Computed values

Crystal, Space group, Method, Result
ZrPtPb, F-43m, r2SCAN, electron effective mass for density of states calculations 1.9 m₀; CB effective density of states at 300 K 6.4e+19 cm^-3; ΔE to next CB 0.64 eV; effective hole mass 0.70 m₀; hole density-of-states effective mass 2.1 m₀; effective density of states in the valence band at 300 K 7.6e+19 cm^-3
FrAsTeO6, "P312, trigonal", r2SCAN, m_e* in the ab plane 0.42 m₀; electron effective mass along c 0.71 m₀